Computed values

According to r2SCAN shifted to the HSE06 gap, CsNpF₆ (space group R3̄) has a n(E ⊥ c) at 589 nm of 1.54 and a c-axis refractive index at 589 nm of 1.56.

According to r2SCAN shifted to the HSE06 gap, Dy₃CoGaSe₇ (space group P6₃) has a n(E ⊥ c) at 589 nm of 2.83 and a c-axis refractive index at 589 nm of 2.99.

At the r2SCAN+U shifted to the HSE06 gap level, Co₂HTeO₆ (space group P1) shows a refractive index at 589 nm nearly normal to the ab plane of 1.99, a n (λ = 589 nm, E at 49° to b) of 2.11 and a 589 nm refractive index along an indicatrix axis inclined at 20° to a of 2.15.

According to r2SCAN shifted to the HSE06 gap, PuO₂(SO₄) (space group P2₁/c) has a 589 nm refractive index along an indicatrix axis inclined at 10° to a of 1.81, a refractive index at 589 nm at 26° to the c axis of 1.85 and a refractive index n along [010] at λ = 589 nm of 1.86.

At the r2SCAN shifted to the HSE06 gap level, BaIrF₆ (space group R3̄) shows a n(E ⊥ c) at 589 nm of 1.72 and a c-axis refractive index at 589 nm of 1.82.

At the r2SCAN shifted to the HSE06 gap level, Na₃Sc₂InO₆ (space group C2/m) shows a RI (λ = 589 nm, ⊥ ab plane) of 1.82, a refractive index n along [010] at λ = 589 nm of 1.92 and a n (E ∥ a, λ = 589 nm) of 1.92.

According to r2SCAN shifted to the HSE06 gap, Ba₈Bi₄O₁₇ (space group Cm) has a refractive index n along [010] at λ = 589 nm of 2.34, a refractive index at 589 nm at 15° to the c axis of 2.56 and a 589 nm refractive index along an indicatrix axis inclined at 32° to a of 2.55.

At the r2SCAN shifted to the HSE06 gap level, Ba₂InIrO₆ (space group C2/m) shows a refractive index at 589 nm at 19° to the c axis of 1.16, a refractive index n along [010] at λ = 589 nm of 1.66 and a 589 nm refractive index along an indicatrix axis inclined at 19° to a of 1.75.

According to r2SCAN+rVV10 shifted to the HSE06 gap, NaInAs (space group C2/m) has a refractive index at 589 nm at 15° to the c axis of 3.56, a refractive index n along [010] at λ = 589 nm of 3.79 and a 589 nm refractive index along an indicatrix axis inclined at 27° to a of 4.09.

According to r2SCAN shifted to the HSE06 gap, PbZnF₆ (space group R3̄) has a n(E ⊥ c) at 589 nm of 1.62 and a c-axis refractive index at 589 nm of 1.64.

At the r2SCAN+rVV10 shifted to the HSE06 gap level, Cs₂GeI₂Br₄ (space group I4/mmm) shows a n(E ⊥ c) at 589 nm of 2.12 and a c-axis refractive index at 589 nm of 2.24.

At the r2SCAN shifted to the HSE06 gap level, LaCeH₂Se₂ (space group P6̄m2) shows a n(E ⊥ c) at 589 nm of 2.55 and a c-axis refractive index at 589 nm of 2.51.

At the r2SCAN shifted to the HSE06 gap level, SrAuScS3 (space group Pnma) shows a n (E ∥ a, λ = 589 nm) of 2.95, a refractive index n along [010] at λ = 589 nm of 2.96 and a c-axis refractive index at 589 nm of 2.99.

According to r2SCAN+rVV10 shifted to the HSE06 gap, C₁₀H₁₈N₂O₈Zn (space group P2₁/c) has a 589 nm refractive index along an indicatrix axis inclined at 47° to a of 1.55, a refractive index at 589 nm at 22° to the c axis of 1.72 and a refractive index n along [010] at λ = 589 nm of 1.75.

According to r2SCAN+rVV10 shifted to the HSE06 gap, C₁₆H₁₁Cl₄CsO₆ (space group P1̄) has a 589 nm refractive index along an indicatrix axis inclined at 45° to a of 1.50, a n (λ = 589 nm, E at 45° to b) of 1.83 and a refractive index at 589 nm at 43° to the c axis of 1.91.

According to r2SCAN+rVV10 shifted to the HSE06 gap, RbK₃Au₂As₂ (space group Pm) has a 589 nm refractive index along an indicatrix axis inclined at 37° to a of 2.77, a refractive index at 589 nm at 53° to the c axis of 3.52 and a refractive index n along [010] at λ = 589 nm of 3.73.

According to r2SCAN+rVV10 shifted to the HSE06 gap, C8H12N2O6 (space group P21) has a refractive index n along [010] at λ = 589 nm of 1.51, a 589 nm refractive index along an indicatrix axis inclined at 17° to a of 1.67 and a refractive index at 589 nm at 32° to the c axis of 1.69.

According to r2SCAN+rVV10 shifted to the HSE06 gap, IrO(Se₂O₅)(SeO₃) (space group Cc) has a refractive index at 589 nm at 12° to the c axis of 1.91, a refractive index n along [010] at λ = 589 nm of 2.16 and a 589 nm refractive index along an indicatrix axis inclined at 38° to a of 2.92.

At the r2SCAN shifted to the HSE06 gap level, NaBe₂GaCl₆ (space group C2/c) shows a 589 nm refractive index along an indicatrix axis inclined at 27° to a of 1.78, a refractive index n along [010] at λ = 589 nm of 1.80 and a refractive index at 589 nm at 43° to the c axis of 1.82.

At the r2SCAN+rVV10 shifted to the HSE06 gap level, Sr2AuP (space group P21/m) shows a refractive index at 589 nm at 4° to the c axis of 3.29, a refractive index n for 589 nm light polarised nearly normal to the b–c plane of 4.45 and a refractive index n along [010] at λ = 589 nm of 4.65.

According to r2SCAN shifted to the HSE06 gap, Dion–Jacobson RbCa₂Nb₃O₁₀ has a n(E ⊥ c) at 589 nm of 2.06 and a c-axis refractive index at 589 nm of 2.10.

According to r2SCAN shifted to the HSE06 gap, Al₅As₃Se₃ (space group Pmm2) has a n (E ∥ a, λ = 589 nm) of 2.73, a refractive index n along [010] at λ = 589 nm of 2.75 and a c-axis refractive index at 589 nm of 2.75.

At the r2SCAN shifted to the HSE06 gap level, CsBaB3O6 (space group P321) shows a n(E ⊥ c) at 589 nm of 1.65 and a c-axis refractive index at 589 nm of 1.58.

According to r2SCAN shifted to the HSE06 gap, SrEuAg₂Te₂F₂ (space group P4mm) has a n(E ⊥ c) at 589 nm of 2.54 and a c-axis refractive index at 589 nm of 2.53.